Calculated properties

* As5Ga6P [C2], [100] axis strained by +3%, remaining dimensions unchanged: GW (G0W0 from PBEsol) theoretical band gap 1.05 eV
* Hf2Se6Sn [R-3]: rev-vdW-DF2 density of states within about 0.2 eV of the Fermi level 0.181 states/eV per atom
* Co4InSbSn2 [I4/mmm]: LDA (remark: without LO-TO splitting) highest zone-center phonon 245 cm-1
* C3H7PO2 [P-1], external pressure of 4 GPa: MACE-MPA-0+D3(BJ) (machine-learned potential) volume 8.8 Å³/atom
* C2N2TaW3 [Cm], under uniaxial strain of -1.6% in the [001] direction: PBEsol density of states within about 0.2 eV of the Fermi level 0.207 states/eV per atom, energy relative to the unstrained cell 5.602 meV/atom, uniaxial stress, positive in tension -10.98 GPa
* Ge11Si2Sn [R3m], external pressure of 4 GPa: GW (G0W0 from HSE06) (remark: doubtful) theoretical smallest direct gap 0.767 eV
* V3InN [Cmcm]: r2SCAN density of states within about 0.2 eV of the Fermi level 0.766 states/eV per atom
* HgMn2S2Te [Imm2]: PBEsol (remark: not the ground state; without LO-TO splitting) highest zone-center phonon 283 cm-1
* Bi2FeAlO6 [P4/mmm]: vdW-DF2 (remark: doubtful: it includes the strain energy of another functional's geometry) formation energy -1.70 eV/atom
* tetragonal CHN: PBE0 theoretical band gap 9.32 eV
* Ag4Al3Co [Pm], lattice parameters set to CoAg4Cu3 values: PBEsol density of states within about 0.4 eV of the Fermi level 0.461 states/eV per atom, largest spin moment on one atom 0.596 μB
* Au2BiK4P [Amm2], under uniaxial strain of +1% in the [100] direction: PBEsol energy relative to the unstrained cell 0.082 meV/atom, uniaxial stress, positive in tension 0.099 GPa